a Si vacancy with added 3 H near the interface of SiO2 on the polar faces of 4H-SiC (3.2 Å into the 4H-SiC from interface 1, the Si face, (0001), of 4H-SiC against SiO2) was studied in HISS (remark: one site in one model; the same calculation in HSE06 missed its lab check), where its thermodynamic transition level ε(0/-1) relative to the 4H-SiC valence band maximum equals 1.80 eV.